{"formula": "MgZrGa6", "sg": "P4/mmm, #123", "xc": "PBEsol", "density of states within about 0.4 eV of the Fermi level [states/eV per atom]": 0.364}